Simulation summary

When Br1 Mg2 P1 (space group P3m1) (ε_biax = -1.2% in the (0001) plane) is calculated with GGA-PBE, the (0001) out-of-plane strain is 0.558 %.

When Br3 P1 (space group P63) (ε_biax = -0.5% in the (0001) plane) is calculated with r2SCAN+D3(BJ), the (0001) out-of-plane strain is 0.622 %.

When InGa3Te4 (space group P3m1) (+1.5% biaxial strain in the (0001) plane) is calculated with PBE+D3(BJ), the (0001) out-of-plane strain is -0.884 %.

When Cd5 Hg1 S2 Se4 (space group P3m1) (ε_biax = +2.4% in the (0001) plane) is calculated with GGA-PBE, the (0001) out-of-plane strain is -1.975 %.

We ran GGA-PBEsol on Ga1 In3 O6 (space group R3) (ε_biax = -0.8% in the (0001) plane) and found that its (0001) out-of-plane strain is 0.799 %.

When Cu1 In1 P2 Se6 (space group P-31c) (ε_biax = +1.5% in the (0001) plane) is calculated with PBE+D3(BJ), the (0001) out-of-plane strain is -0.947 %.

We ran GGA-PBE on Cd6 Se1 Te5 (space group P31m) (ε_biax = +2.4% in the (0001) plane) and found that its (0001) out-of-plane strain is -1.750 %.

When 4H-SiC (space group P63mc) (ε_biax = +2.4% in the (0001) plane) is calculated with GGA-PBE, the (0001) out-of-plane strain is -0.434 %.